Calculations on an antiparallel bilayer of PtSe2 in AbC CbA stacking (under a vertical pressure of 4 GPa, sites lettered from the bottom, anions in capitals) with rev-vdW-DF2 (remark: not checked against measurements; sensitive to the choice of valence shells) yield an energy (enthalpy) relative to AbC AcB stacking of 384.51 meV per unit cell and an interlayer spacing between the facing atomic planes of 3.297 Å.